First-principles data

Q: What does r²SCAN give for MgCd3SeTe3 (P3m1) (-3.6% biaxial strain in the (0001) plane)?
A: The 50th-percentile optical transition energy is 5.084 eV, the elastic strain energy is 21.03 meV per atom and the half-trace of the in-plane stress tensor (compression negative) is -2.798 GPa.

Q: What does r²SCAN give for ThTlLiSe3 (Cmcm)?
A: The 50th-percentile optical transition energy is 4.986 eV.

Task: estimate the r2SCAN+D3(BJ) result for Kr (Fm-3m).
Answer: 50th-percentile optical transition energy 13.57 eV and ΔE vs. HCP 0.02 meV per atom

Task: estimate the SCAN result for NaCuIn2Se4 (Fmm2).
Answer: 50th-percentile optical transition energy 4.093 eV

Task: estimate the r2SCAN+rVV10 result for NaGaW2O8 (P-3m1).
Answer: 50th-percentile optical transition energy 8.634 eV

Task: estimate the HSE result for γ-TeO2 (uniaxial strain ∥ [001]: +2%, transverse dimensions constant).
Answer: 50th-percentile optical transition energy 8.251 eV, elastic strain energy 0.362 meV per atom and uniaxial normal stress (compression negative) 0.348 GPa

Task: estimate the TM result for tetragonal Pb3CdSe4 (I4/mmm, #139).
Answer: 50th-percentile optical transition energy 2.656 eV

Q: What does r2SCAN+rVV10 give for monoclinic GaBr2 (C2/m, #12) (under an applied pressure of 6 GPa)?
A: The 50th-percentile optical transition energy is 7.049 eV.

Q: What does TASK give for trigonal BaZrV2O8 (P-3m1, #164)?
A: The 50th-percentile optical transition energy is 7.547 eV.

Q: What does mTASK give for chalcopyrite CdSnAs2 (I-42d) (+1.5% biaxial strain in the (110) plane, other dimensions held)?
A: The 50th-percentile optical transition energy is 3.578 eV.

Task: estimate the HSE06+BSE result for orthorhombic ZrTeF2 (Pmmn, #59).
Answer: 50th-percentile optical transition energy 3.394 eV

Task: estimate the HSE06+BSE result for trigonal RbLiGeF6 (P312, #149) (+2% (11-20) biaxial strain).
Answer: 50th-percentile optical transition energy 13.88 eV